Calculated properties

When NaLaFeTaO6 (F-43m) is calculated with PET-OMat-S (machine-learned potential), the lowest zone-center optical phonon frequency (negative if imaginary) is -184.8 cm⁻¹.

When PbHgSSe (R3m) is calculated with PET-OMAD-S (machine-learned potential), the lowest zone-center optical phonon frequency (negative if imaginary) is 15.78 cm⁻¹.

When Sr2ZrSnO6 (I4/m) is calculated with rigid-ion Morse (force field), the lowest zone-center optical phonon frequency (negative if imaginary) is -45.31 cm⁻¹.

When ordered In0.625Sc0.375N (Cmm2) is calculated with PET-MAD-S 1.6 (machine-learned potential), the lowest zone-center optical phonon frequency (negative if imaginary) is 98.12 cm⁻¹.

When Al2Cu (P-3m1) is calculated with revPBE, the lowest zone-center optical phonon frequency (negative if imaginary) is 153.9 cm⁻¹.

When cubic AlN (F-43m) (+1% biaxial strain in the (111) plane) is calculated with MEAM (force field), the lowest zone-center optical phonon frequency (negative if imaginary) is 786.6 cm⁻¹.

We ran PBE+D3(BJ) on trigonal Te (+3.6% uniaxial strain along [0001]) and found that its lowest zone-center optical phonon frequency (negative if imaginary) is 76.86 cm⁻¹.

We ran GGA-PBE on Al2AsSb (P-4m2) (-2% biaxial strain in the (001) plane) and found that its lowest zone-center optical phonon frequency (negative if imaginary) is 75.64 cm⁻¹.

We ran MACE-MPA-0 (machine-learned potential) on ordered Mg0.5Zn0.5CuO2 (Pm) and found that its lowest zone-center optical phonon frequency (negative if imaginary) is 70.48 cm⁻¹.

We ran GGA-PBEsol on CrB (Cmcm) (+2% uniaxial strain along [010], other dimensions held) and found that its lowest zone-center optical phonon frequency (negative if imaginary) is 273.5 cm⁻¹.

We ran GGA-PBE on orthorhombic ZnSiN2 (Pna2_1) and found that its lowest zone-center optical phonon frequency (negative if imaginary) is 136.9 cm⁻¹, its relative permittivity ε_r (electronic contribution, averaged over directions) is 5.145 and its directionally averaged long-wavelength refractive index is 2.268. When ZnSiN2 (Pna21) is measured, the refractive index is 2.205 (film, at 676.4 nm, along c, TE max guided mode, assumed to be n_z).

When pyrite-type GeO2 (at 6 GPa) is calculated with CHGNet 0.3.0+D3(BJ) (machine-learned potential), the lowest zone-center optical phonon frequency (negative if imaginary) is 140.7 cm⁻¹.